{"formula": "zinc-blende GaP", "sg": "F-43m", "case": "P antisite on the Ga site, charge +1, spin 1/2, about C3v symmetry, nucleus: P with 3 Ga at 2.34 to 2.35 Å and 1 P at 2.57 Å, with the most spin", "xc": "HSE06 hybrid DFT", "remark": "the isotropic part lacks core polarization", "³¹P HFC A_xx (principal value of smallest magnitude) [MHz]": 540, "intermediate-magnitude principal value of the ³¹P hyperfine tensor [MHz]": 540, "largest-magnitude eigenvalue of A(³¹P) [MHz]": 935}
{"formula": "Ir(111) slab with a p(2×2) array of O adatoms in threefold fcc positions (¼ monolayer)", "case": "O atom (bonded to N) of intact adsorbed Co(CO)3(NO), θ = 0.98 nm⁻²", "xc": "RPBE ΔSCF on r2SCAN+rVV10 geometries", "remark": "its lab check passed, but had no case like this; partly dissociated, with a bond stretched by over 18%; at best metastable, as a reacted form is lower", "O 1s binding energy (referenced to the Fermi level, calibrated to one measured line) [eV]": 531.11}
{"formula": "interstitial hydrogen near the interface between amorphous Al2O3 and the underlying amorphous Si3N4", "case": "depth of 0.5 Å in amorphous Al2O3 from interface 2, 1 O neighbor(s) in charge state +1, 2 Al neighbor(s) in charge state -1", "xc": "HSE06 hybrid DFT", "remark": "one site in one model; its depth differs with its charge; this method missed its lab check; includes rebonding", "configuration coordinate displacement ΔQ for the +1/-1 transition [amu^½ Å]": 7.5}
{"formula": "amorphous In-Ga-Zn oxide (In:Ga:Zn = 2:3:1)", "case": "O atom (bonded to 1 In and 2 Ga; to 2 In and 2 Ga without the defect; 2.33 Å from the defect) at an O vacancy holding one H (charge -1; as H on metal; the missing O was bonded to 2 In and 2 Ga; nearest metals Ga at 1.8 Å, In at 2.4 Å, Ga at 2.5 Å, In at 3.1 Å and In at 3.3 Å)", "xc": "HSE06 on r2SCAN geometries", "remark": "such values missed their lab check; a learned potential made the glass; it may ionize in a larger cell; metals trap two of the electrons, and in HSE06 such forms are almost never as stable as charge +1", "C_Q(¹⁷O) [MHz]": 5.07}